Computed values

## amorphous SiO2 with 4.1 F per nm², etch step (*O)2SiF2 + CH3F(g) → (*O)SiF3 + *OCH3 (CH3F breaking the Si-O back bond; once the site has reacted with 1 HF), at the Si that starts bonded to F at 1.56, F at 1.57, O at 1.60 and O at 1.60 Å, whose 1.60 Å bond breaks, 1.45 nm² cell
r²SCAN+rVV10 results
remark: one patch of a glass that a learned potential made; one site of one small amorphous model; the surface is metastable, as it has a lower form; charges from the smooth valence density
sum of the Bader charges of the atoms from the gas phase at the TS: -0.10 e
q_Bader summed over the atoms from the gas (adsorbed product state): -0.22 e

## β-Si3N4(0001) with 6.0 NH2 and 6.0 NH per nm², etch step (*N)2TiF2 + HCl(g) → (*N)TiClF2 + *NH (HCl breaking the Ti-N back bond; once the site has reacted with 1 HF; Ti in place of the reacting Si atom; the site also has a dative bond to *NH2), 1.50 nm² cell
r²SCAN+rVV10 results
remark: charges from the smooth valence density
total Bader charge of the atoms that came from the gas (after the step, with any gaseous product gone): -0.17 e